1. Si, Sb–C defect pair (Sb_Si–C_Si), net spin 0 μB at charge +1 and 1 μB at charge 0: DD-r2SCAN + one-dimensional multiphonon theory with HSE06 coupling (remark: the pair isn't bound at some charges; such values missed their lab check badly, and real capture can be far faster) direct multiphonon capture cross-section at 300 K (hole capture at charge 0) 2e-16 cm²
2. polar orthorhombic Hf0.5Zr0.5O2 (space group Pca2_1) with 3.12% of the cations replaced by La and 1.56% of the anions replaced by F, stress-free, one quasi-random Zr16Hf15LaO63F cell, lowest unconstrained path found for polarization reversal in 32 formula units: r²SCAN (remark: not checked against measurements) switching barrier 51.9 meV per formula unit
3. monoclinic ZrO2, Ir-on-Zr substitution, charge -2, spin 1/2, about C1 symmetry, nucleus: Zr with 7 O at 2.06 to 2.29 Å and 1 Ir at 2.83 Å, 2.83 Å from the atom with the most spin: PBEsol on HSE06 geometries (remark: not checked against measurements; this charge is never the stable one) quadrupole coupling eQVzz/h of ⁹¹Zr -19.3 MHz
4. bare Ta(110), adsorbed product of the step N2H4 → NHNH2* + H* (N2H4 dissociates at a bond to H), coverage 0.81 per nm²: r2SCAN on r2SCAN+rVV10 geometries (remark: the product may have lower forms) work function with the adsorbate 4.11 eV
5. amorphous multicomponent oxide with In, Ga and Zn cations in a mole ratio of 1:1:2, O atom (bonded to 2 In, 1 Ga and 1 Zn; 2.49 Å from the defect) at an O vacancy holding two H (charge 0; as two H on metals; the missing O was bonded to 1 In, 1 Ga and 2 Zn; nearest metals In at 2.1 Å, Zn at 2.1 Å, Zn at 2.1 Å, Ga at 2.5 Å and Zn at 3.4 Å): LAK on r2SCAN geometries (remark: such values missed their lab check; a learned potential made the glass; the sign means little, as η is near 1) quadrupole coupling C_Q of ¹⁷O 2.81 MHz
6. SiHCl3(ads) → SiHCl2(ads) + Cl(ads) on NiSi2(111) (Si termination, Si precoverage 15.6 nm⁻²), 1.15 nm² cell: harmonic transition-state theory on r2SCAN+rVV10//rev-vdW-DF2 (remark: the same calculation in rev-vdW-DF2 missed its lab check on clean surfaces' barriers; the saddle is mainly another motion than the bond's breaking) log10 of the forward rate constant in s⁻¹ (200 °C) 7.1, log10 of the forward rate constant in s⁻¹ (300 °C) 8.0, log10 of the forward rate constant in s⁻¹ (400 °C) 8.7, log10 of the reaction probability per collision from the gas (300 °C) -5.1
7. TiAl3 in I4/mmm, No. 139, S in an interstitial position, most stable site, S next to 2 Ti and 4 Al: r²SCAN vibrational energy ħω of S in the fixed host (lowest of three modes) 30 meV, vibrational energy ħω of S in the fixed host (middle of three modes) 47 meV, vibrational energy ħω of S in the fixed host (highest of three modes) 63 meV
8. amorphous InGaZnO4 surface model (OH coverage = 6.9 nm⁻²), band of the O-H stretch of OH bonded to Ga and In (one mode per cell) at the reacting site before the step O-H* + ZnEt2 → O-ZnEt* + C2H6, 1.2 nm² cell: r2SCAN+rVV10 (remark: one small patch, and a learned potential made the glass) mean length of the stretching bonds 0.962 Å, Cartesian force constant between the bond's two atoms (along the bond) 49.8 eV/Å²
9. ferroelectric Pca21-phase Hf0.5Zr0.5O2 with uncompensated V_O (1.56% of O sites), (111) film at +2% biaxial strain, one quasi-random Hf16Zr16O63 cell, uniform polarization reversal through the tetragonal structure: PBEsol (remark: the same calculation in r2SCAN+rVV10 missed its lab check; real films switch at far lower fields) intrinsic coercive field from the path's steepest slope (forward) 10.8 MV/cm, intrinsic coercive field from the path's steepest slope (backward) 10.4 MV/cm
10. slab model of the monoclinic HfO2 (001) surface (P21/c, free-standing, 6 cation layers), 2×1 cell, bare, doped with 1 Zr for Hf per 53 Å² cell, dopants in the outermost cation layer: LDA on r2SCAN+rVV10 geometries (remark: the same calculation in r2SCAN+rVV10 missed its lab check) segregation energy from the film's middle (negative if favorable) -0.157 eV per Zr
11. bare, unpassivated NiSi(010) (space group No. 62, Pnma setting, b shortest), F atom (in F2S; bonded to S; F-S 1.63 Å) of reacted SF4 (split into F2S (on Ni) and 2 × F (on Si)), coverage 0.89 per nm²: PBEsol ΔSCF on r2SCAN+rVV10 geometries (remark: its lab check passed, but had no case like this; the thin slab distorts; the surface is metastable, as it has a lower form; other products may be lower) core-level F 1s binding energy (from the Fermi level, calibrated to one measured line) 684.89 eV
12. non-crystalline In-Zn oxide of metal composition In:Zn = 1:5, O atom (bonded to 1 In and 2 Zn at 1.89 to 2.07 Å), defect-free, quenched sample 4: r2SCAN with semicore states (remark: such values missed their lab check; a learned potential made the glass; the sign means little, as η is near 1) quadrupole coupling C_Q of ¹⁷O 3.29 MHz
13. aminated m-HfO2(001) with 3.8 bridging NH2/nm² and 3.8 bridging OH/nm², surface O atom (bonded to 2 Hf; accepting an H bond from N; 0.9 Å below the adsorbate-free surface's top heavy atom) beside reacted Hf(NMe2)4 (turned into C8H25HfN4 (with H from the slab, on N and O)), coverage 0.95 per nm²: r2SCAN ΔSCF on r2SCAN+rVV10 geometries (remark: its lab check passed, but had no case like this; the surface is metastable, as it has a lower form; other products may be lower) core-level O 1s binding energy (from the vacuum level of the adsorbate-free surface, calibrated to one measured line) 533.88 eV, core-level O 1s binding-energy shift (relative to the substrate's own line) -0.83 eV, initial-state part of the O 1s shift (relative to the substrate's own line) -0.74 eV, final-state (screening) part of the O 1s shift (relative to the substrate's own line) -0.09 eV
14. non-crystalline In-Zn oxide of metal composition In:Zn = 1:2, O atom (neighbours Zn at 1.91 Å (which has 4 O), Zn at 1.96 Å (4 O), Zn at 2.00 Å (4 O), In at 2.18 Å (5 O)), defect-free, quenched sample 1, 1 eV broadening, energy scale calibrated to ZnO's measured peak: LAK with a full core hole on r2SCAN geometries (remark: not checked against measurements; a learned potential made the glass) peak cross-section of the O K-edge absorption (1st of 2 peaks) 0.92 Mb, peak cross-section of the O K-edge absorption (2nd of 2 peaks) 0.95 Mb
15. gas-phase ligand exchange AlH(CH3CH(CH3)O)(CH3) + BH3 → AlH2(CH3CH(CH3)O) + BH2CH3: ωB97X-D3(BJ) reaction entropy at 298 K and 1 bar 18.3 J/(mol K), zero-point contribution to the reaction enthalpy 2.0 kJ/mol
16. Zn-site Sn near the a-Al2O3/a-InGaZn4O7 interface, 2.7 Å into the amorphous InGaZn4O7 from interface 2, at a site bonded to 4 O: HISS (remark: one site in one model; shallow levels aren't counted) stable charge with the Fermi level at the VBM of amorphous InGaZn4O7 2 e, stable charge with the Fermi level at the CBM of amorphous InGaZn4O7 0.00 e